Calculated properties

CaGeMg(001) surface (Pnma), film 12.4 angstroms in thickness / HSEsol+SOC / computed min. direct gap 0.336 eV
Y2InN (Cmcm) / mBEEF (remark: doubtful: it includes the strain energy of another functional's geometry) / formation energy per atom -1.20 eV atom⁻¹